{"compound": "t-HfO2", "system": "point defect Cr_Hf, 1 out of 8", "method": "LMBJ", "theoretical widest gap near the Fermi level [eV]": 3.922, "theoretical gap between filled and empty levels [eV]": 3.922, "observed": "undoped HfO2 (amorphous): band gap 5.7 eV (electron energy loss spectroscopy)"}